The (10-10) surface of Na2LiF3 (P-3m1) (5.5 Å film) was studied in GGA-PBE, where its ionization energy equals 7.49 eV.
An atomically thin sheet of In₂SeS (R3m) (N = 2 layers) was studied in TPSS (remark: doubtful), where its ionization energy equals 6.07 eV.